DFT results

Compound & Space group & Method & Calculated VBM–CBM gap [eV] \\
\hline
Sr3BaS4 & P4/mmm & PBEsol+D3 & 2.2 \\